With r²SCAN+rVV10, we obtain for a rearranged form of amorphous SiO2 with free OH, after adsorbing 5.5 HCl per nm² (1.45 nm² cell) (remark: a rebuilt layer, which a real surface needn't reach; one patch of a glass that a learned potential made) a mean length of the Cl-Si bonds formed by added Cl with Si coordination number 1 of 2.018 Å.